Calculated properties

[r2SCAN+rVV10] Na2PdH6(111) surface [Fm-3m], 12.5 Å thick film: surface formation energy = 0.3 J/m^2
[r2SCAN+SOC] HfTi2Al4(101) surface [I4/mmm], 8.3 Å thick film: surface formation energy = 1.8 J/m^2
[BEEF-vdW] Cu2CdSiS2Se2(110) surface [Fmm2], 13.9 Å thick film (remark: doubtful: it includes the strain energy of another functional's geometry): surface formation energy = 0.6 J/m^2
[r2SCAN meta-GGA] Pb2SnSTe2 [P-3m1]: calculated bandgap = 0.5 eV
[WC] HfFe4Pt [F-43m], Ta-for-Hf substitution, on 1 of 4 sublattice sites (remark: doubtful: it includes the strain energy of another functional's geometry): ΔE_sub = 0.5 eV
[HSE12] MnFe3PtPd, (110) film, about 8 Å thick (on the ordered crystal's own axes), with Ni for the outermost Mn: work function φ = 4.6 eV
[PET-OMAD-S (machine-learned potential)] V2In(110) surface [I4/mmm], 8.9 Å thick film: surface formation energy = 1.7 J/m^2
[r2SCAN+SOC] Sc4GaGeC2 [P-6m2], (11-20) surface, 8.2 Å film (remark: doubtful: it includes the strain energy of another functional's geometry): surface formation energy = 1.4 J/m^2